First-principles data

ωB97M-V//ωB97X-D3(BJ) predicts that the gas-phase dissociative electron attachment e⁻ + MgH(OiPr) → Mg(OiPr) + H⁻ (remark: not checked against measurements) has a thermochemical reaction threshold ΔE(0 K) of 2.31 eV.
PBE0-D3(BJ)//ωB97X-D3(BJ) predicts that the gas-phase electron-impact dissociative ionization e + HfO(OH) → Hf(OH)⁺ + O + 2e (remark: not checked against measurements) has a thermochemical reaction threshold ΔE(0 K) of 13.82 eV.